DFT results

Q: What does r²SCAN+rVV10 give for SrAs [P-6m2]?
A: The formation energy relative to the convex hull is 31 meV atom⁻¹, the cohesive energy E_c is 3.77 eV per atom and the theoretical density is 4.40 g/cc.

Task: estimate the r2SCAN meta-GGA result for Cu4BrCl5 [Pmmn].
Answer: formation energy relative to the convex hull 16 meV atom⁻¹, cohesive energy E_c 2.99 eV per atom and theoretical density 3.99 g/cc